## C in Fd-3m, S on C's site, net spin 0 μB at charge 0 and 1 μB at charge -1
DD-r²SCAN results
remark: a lower electronic state was found; from an extrapolated curve; such barriers missed their lab check, and real ones can be far lower
classical capture barrier from the configuration-coordinate curves (electron capture at charge 0): 0.01 eV

## monoclinic HfO2 in P21/c, Sr on Hf's site next to interstitial Li, net spin 1 μB at charge +2 and 0 μB at charge +1
HSE06 results
remark: the carrier changes its orbital on the way; the host also self-traps holes; from an extrapolated curve; such barriers missed their lab check, and real ones can be far lower
classical capture barrier from the configuration-coordinate curves (hole capture at charge +1): 0.17 eV
Marcus capture barrier (hole capture at charge +1): 0.18 eV

## aluminium nitride, substitutional Ca impurity at the Al site neighboring H at an interstitial site, net spin 0 μB at charge 0 and 1 μB at charge -1, in a metastable form at charge -1
r2SCAN results
remark: one charge is never the lowest (negative U); one vibration describes it poorly; such barriers missed their lab check, and real ones can be far lower
classical capture barrier from the configuration-coordinate curves (hole capture at charge -1): 0.46 eV

## rhombohedral lanthanum aluminium oxide, substitutional N impurity at the O site, net spin 1 μB at charge +4 and 0 μB at charge +3
HSE06 results
remark: it has rearranged away from the named sites; such barriers missed their lab check, and real ones can be far lower
classical capture barrier from the configuration-coordinate curves (electron capture at charge +4): 2.05 eV
classical capture barrier from the configuration-coordinate curves (hole capture at charge +3): 0.15 eV

## gallium mononitride, substitutional Al impurity at the Ga site neighboring a substitutional Li impurity at the Ga site, net spin 3 μB at charge +1 and 2 μB at charge 0
HSE06 results
remark: the same atoms are lower as another defect; the spin is unsure; from an extrapolated curve; such barriers missed their lab check, and real ones can be far lower
classical capture barrier from the configuration-coordinate curves (hole capture at charge 0): 0.12 eV
Marcus capture barrier (hole capture at charge 0): 0.11 eV

## corundum (aluminum(III) oxide), substitutional Sc impurity at the Al site, net spin 0 μB at charge 0 and 1 μB at charge -1
HISS results
remark: the carrier changes its orbital on the way; from an extrapolated curve; such barriers missed their lab check, and real ones can be far lower
classical capture barrier from the configuration-coordinate curves (electron capture at charge 0): 0.00 eV

## hexagonal boron nitride, H at an interstitial site, net spin 0 μB at charge +1 and 1 μB at charge 0
DD-r²SCAN results
remark: one charge is never the lowest (negative U); the carrier changes its orbital on the way; such barriers missed their lab check, and real ones can be far lower
classical capture barrier from the configuration-coordinate curves (hole capture at charge 0): 0.60 eV

## β-Si3N4 in P63/m, Hf on Si's site next to interstitial O, net spin 1 μB at charge -1 and 0 μB at charge -2, in a metastable form at charge -1
r2SCAN results
remark: one charge is never the lowest (negative U); such barriers missed their lab check, and real ones can be far lower
classical capture barrier from the configuration-coordinate curves (electron capture at charge -1): 2.01 eV

## zinc monoselenide, substitutional As impurity at the Se site, net spin 0 μB at charge +1 and 1 μB at charge 0
r2SCAN results
remark: one vibration describes it poorly; one charge would lose its carrier to a band; from an extrapolated curve; such barriers missed their lab check, and real ones can be far lower
classical capture barrier from the configuration-coordinate curves (hole capture at charge 0): 0.49 eV

## gallium monoarsenide, substitutional Se impurity at the As site neighboring an As-site vacancy, net spin 1 μB at charge -1 and 0 μB at charge -2, in a metastable form at charge -1
r2SCAN results
remark: one charge is never the lowest (negative U); the same atoms are lower as another defect; it has rearranged away from the named sites; such barriers missed their lab check, and real ones can be far lower
classical capture barrier from the configuration-coordinate curves (electron capture at charge -1): 0.20 eV
Marcus capture barrier (electron capture at charge -1): 0.45 eV
Marcus capture barrier (hole capture at charge -2): 0.39 eV

## baddeleyite (zirconium(IV) oxide), substitutional Cu impurity at the Zr site, net spin 0 μB at charge -1 and 1 μB at charge -2
DD-r²SCAN results
remark: the spin is unsure; the host also self-traps holes; such barriers missed their lab check, and real ones can be far lower
classical capture barrier from the configuration-coordinate curves (hole capture at charge -2): 0.07 eV
Marcus capture barrier (hole capture at charge -2): 0.05 eV

## elemental silicon, substitutional Zn neighboring substitutional Zn, net spin 1 μB at charge -1 and 0 μB at charge -2
HISS results
remark: such barriers missed their lab check, and real ones can be far lower
classical capture barrier from the configuration-coordinate curves (electron capture at charge -1): 1.38 eV
Marcus capture barrier (electron capture at charge -1): 1.79 eV
Marcus capture barrier (hole capture at charge -2): 1.31 eV

## anatase titanium(IV) oxide in No. 141, Ti-site vacancy, net spin 2 μB at charge 0 and 1 μB at charge -1, in a metastable form at charge 0
r2SCAN results
remark: one charge is never the lowest (negative U); one vibration describes it poorly; from an extrapolated curve; such barriers missed their lab check, and real ones can be far lower
classical capture barrier from the configuration-coordinate curves (electron capture at charge 0): 0.04 eV
Marcus capture barrier (electron capture at charge 0): 0.09 eV

## alpha-quartz silicon(IV) oxide, substitutional P impurity at the Si site neighboring an O self-interstitial, net spin 1 μB at charge 0 and 0 μB at charge -1, in a metastable form at charge -1
r2SCAN results
remark: such barriers missed their lab check, and real ones can be far lower
classical capture barrier from the configuration-coordinate curves (electron capture at charge 0): 0.70 eV
Marcus capture barrier (electron capture at charge 0): 0.72 eV
Marcus capture barrier (hole capture at charge -1): 0.32 eV

## HfZrO4 in Pc, interstitial O, net spin 0 μB at charge 0 and 1 μB at charge -1
DD-r²SCAN results
remark: a lower electronic state was found; one charge is never the lowest (negative U); the host also self-traps holes; such barriers missed their lab check, and real ones can be far lower
classical capture barrier from the configuration-coordinate curves (hole capture at charge -1): 0.01 eV

## germanium, substitutional Si neighboring H at an interstitial site, net spin 0 μB at charge +1 and 1 μB at charge 0
HISS results
remark: one charge is never the lowest (negative U); from an extrapolated curve; such barriers missed their lab check, and real ones can be far lower
classical capture barrier from the configuration-coordinate curves (electron capture at charge +1): 0.10 eV
classical capture barrier from the configuration-coordinate curves (hole capture at charge 0): 1.52 eV

## beta-Ga2O3 in C2/m, interstitial H next to interstitial O, net spin 0 μB at charge +1 and 1 μB at charge 0
DD-r²SCAN results
remark: a lower electronic state was found; one charge is never the lowest (negative U); one vibration describes it poorly; the host also self-traps holes; such barriers missed their lab check, and real ones can be far lower
classical capture barrier from the configuration-coordinate curves (hole capture at charge 0): 0.01 eV

## 4H-carborundum in No. 186, substitutional S impurity at the C site neighboring N at an interstitial site, on the hexagonal site of C, net spin 1 μB at charge 0 and 0 μB at charge -1, in a metastable form at charge -1
HISS results
remark: one charge is never the lowest (negative U); such barriers missed their lab check, and real ones can be far lower
classical capture barrier from the configuration-coordinate curves (electron capture at charge 0): 0.06 eV
Marcus capture barrier (electron capture at charge 0): 0.07 eV

## Si2N2O in Cmc21, Sb on Si's site, net spin 1 μB at charge 0 and 0 μB at charge -1
DD-r²SCAN results
remark: such barriers missed their lab check, and real ones can be far lower
classical capture barrier from the configuration-coordinate curves (electron capture at charge 0): 1.23 eV
Marcus capture barrier (electron capture at charge 0): 1.05 eV
Marcus capture barrier (hole capture at charge -1): 1.48 eV